First-principles data

ωB97M-V//ωB97X-D3(BJ) gives the gas-phase ion-pair formation e⁻ + Rh(C5Me5)(C2H4) → Rh(C2H4)⁺ + C5Me5⁻ + e⁻ (remark: not checked against measurements) a reaction threshold energy from thermochemistry at 0 K of 8.90 eV.

r2SCAN-D4//ωB97X-D3(BJ) predicts that the gas-phase dissociative ionization e⁻ + CuCp(PMe3) → Cu(PMe3) + Cp⁺ + 2 e⁻ (remark: not checked against measurements) has a reaction threshold energy from thermochemistry at 0 K of 11.88 eV.

r2SCAN-D4//ωB97X-D3(BJ) gives the gas-phase dissociative ionization e⁻ + pyrimidine → C4H3N2 (SMILES [c]1cncnc1) + H⁺ + 2 e⁻ a reaction threshold energy from thermochemistry at 0 K of 18.22 eV.

CCSD(T)//ωB97X-D3(BJ) predicts that the gas-phase dissociative electron attachment e⁻ + PHMe2 → PMe2⁻ + H (remark: not checked against measurements) has a reaction threshold energy from thermochemistry at 0 K of 2.75 eV.

B2GP-PLYP-D3(BJ)//ωB97X-D3(BJ) gives the gas-phase dissociative electron attachment e⁻ + Rh(MeCp)(C4H6) → Rh(MeCp)⁻ + 1,3-C4H6 (ligand: butadiene) (remark: not checked against measurements) a reaction threshold energy from thermochemistry at 0 K of 3.22 eV.

ωB97M-V//ωB97X-D3(BJ) gives the reaction SiO(g) + e⁻ → Si⁺(g) + O⁻(g) + e⁻ (remark: not checked against measurements) a reaction threshold energy from thermochemistry at 0 K of 14.68 eV.

ωB97M-V//ωB97X-D3(BJ) gives the gas-phase dissociative ionization e⁻ + AsH2(OH) → AsH2 + OH⁺ + 2 e⁻ (remark: not checked against measurements) a reaction threshold energy from thermochemistry at 0 K of 16.22 eV.

ωB97M-V//ωB97X-D3(BJ) predicts that the gas-phase ion-pair formation e⁻ + AlMe(SMe) → AlMe⁺ + SMe⁻ + e⁻ (remark: not checked against measurements) has a reaction threshold energy from thermochemistry at 0 K of 8.11 eV.